Calculated properties

When a (10-11) film of Ir3Sn4 (about 7 Å thick, with Pb for the outermost Sn) is calculated with PBEsol, the work function Φ is 4.02 eV. We ran LDA on the (10-10) surface of Ag5Cu4 in P31m (16.5 Å film) and found that its work function Φ is 4.67 eV. We ran HSE06+D3(BJ) on a sheet of TiSnSe4 in C2/m (4 layers) and found that its work function Φ is 6.11 eV. When a neutral Cu vacancy in a sheet of CuGeO3 (30-atom cell) is calculated with GAM (remark: not the ground state; doubtful), the work function Φ is 6.84 eV. We ran PBEsol on a neutral missing Mo atom (V_{Mo}) in a sheet of WMo2O8 (periodic cell with 33 atoms) (remark: doubtful: a missing or small moment may come from starting with too little spin, or none) and found that its work function Φ is 6.11 eV. We ran HSE06 on UIr2Ge2(100) in P4/nmm, No. 129 (film thickness 8.3 Å) (remark: not the ground state; doubtful) and found that its work function Φ is 4.39 eV. When RuIr5(100) in Cmmm, No. 65 (film thickness 3.8 Å) is calculated with LDA, the work function Φ is 5.32 eV. We ran r2SCAN on Sc5BiSe4(010) in Immm, No. 71 (film thickness 8.3 Å) and found that its work function Φ is 3.06 eV. When MgRuIrSn(110) in F-43m, No. 216 (film thickness 4.4 Å) is calculated with SG4, the work function Φ is 3.76 eV. When the (010) surface of Cu2InSeS2 in Cc (11.6 Å film) is calculated with r2SCAN, the work function Φ is 5.59 eV. When HfCoGe(001) in Pnma, No. 62 (film thickness 14.2 Å) is calculated with MS1, the work function Φ is 3.68 eV. When TaW4(100) in I4/m, No. 87 (film thickness 17.8 Å) is calculated with HSE06, the work function Φ is 4.37 eV. When the (010) surface of TiMo3 in Immm (6.6 Å film) is calculated with BEEF-vdW, the work function Φ is 4.82 eV. We ran HSE06 on AuAg3In8(111) in Pm-3m, No. 221 (film thickness 11.4 Å) (remark: doubtful) and found that its work function Φ is 4.02 eV. When Mg3WN3(001) in Cmcm, No. 63 (film thickness 8.9 Å) is calculated with HSE06, the work function Φ is 3.19 eV. We ran PBEsol on Nb2VMo(110) in F-43m, No. 216 (film thickness 8.9 Å) and found that its work function Φ is 4.56 eV.